Simulation summary

| compound | case | method | remark | result |
|---|---|---|---|---|
| β-Si3N4(10-10) surface terminated with 4.5 NH2 and 4.5 NH per nm² | band of the N-H stretch of NH bonded to two Si (5 modes per cell) at the reacting site before the step N-H* + HfCl4 → N-HfCl3* + HCl, slab model with a cell area of 1.3 nm² | r²SCAN+rVV10 | - | mean bond distance of the stretching bonds 1.013 angstrom; longitudinal Cartesian force constant between the bonded atoms 41.1 eV/Å² |
| amorphous SiO2 with a surface OH density of 4.1 nm⁻² | band of the O-H stretch of hydrogen-bonded OH bonded to Hf and Si (one mode per cell) at the reacting site before the step O-H* + O-HfBr3* → (O)2HfBr2* + HBr (earlier: HfBr4 binds at O-H and loses Br as HBr), slab model with a cell area of 1.5 nm² | rev-vdW-DF2 | one small patch, and a learned potential made the glass | mean bond distance of the stretching bonds 0.993 angstrom |
| hydroxylated (-111)-oriented monoclinic HfO2 surface with 2.3 × 10¹⁴ terminal and 2.3 × 10¹⁴ bridging OH per cm² | band of the C-C stretch of CH3 bonded to C (2 modes per cell) at the reacting site after the step O-H* + AlEt3 → O-AlEt2* + C2H6, slab model with a cell area of 1.3 nm² | PBEsol | the product may have lower forms | mean bond distance of the stretching bonds 1.530 angstrom |
| bare buckled-dimer Si(100)-p(2×2) surface | band of the Si-N stretch of N bonded to two C and Si (mixed with the symmetric N-C stretch of CH3 bonded to N; one mode per cell) at the reacting site after the step SiMe3(NMe2) → SiMe3* + NMe2*, slab model with a cell area of 1.2 nm² | r²SCAN+rVV10 | the product may have lower forms | mean bond distance of the stretching bonds 1.728 angstrom; longitudinal Cartesian force constant between the bonded atoms 20.5 eV/Å²; contribution of the assigned motion to the band 60 % |